First-principles data

At the r2SCAN level, neutral V_Sc in a sheet of ScSeCl (periodic cell with 36 atoms) (remark: doubtful) shows an electron affinity of 6.48 eV. At the HSEsol level, the (110) face of β-PbO2 (film thickness 10.6 Å) shows an ionization potential of 8.10 eV.